r2SCAN gives Zr2AuGa3 in R-3m (+2.4% biaxial strain in the (11-20) plane, other dimensions held) a calculated bandgap energy of 0.00 eV. PBEsol+SOC predicts that InAl₅P₂As₄ in P3m1 ((0001) biaxial strain, ε = -1%) has a calculated bandgap energy of 0.38 eV. r2SCAN predicts that Na₂CuSbS₄ in Amm2 ((001) biaxial strain, ε = +1.5%) has a calculated bandgap energy of 0.00 eV. HSE06+D3(BJ) gives Mo₃S₂Se₄ in Cm a calculated bandgap energy of 1.37 eV. optB88-vdW predicts that Hf2Pt3Ni3 in Pmmm has a calculated bandgap energy of 0.00 eV. LDA gives orthorhombic Ti₃Sn (under 4 GPa) a calculated bandgap energy of 0.00 eV. HISS predicts that C8H10N2 in P21/c has a calculated bandgap energy of 8.41 eV. r2SCAN gives Mg₂CrN₃ in C2/c (at the lattice parameters of Mg₂WN₃) a calculated bandgap energy of 0.20 eV.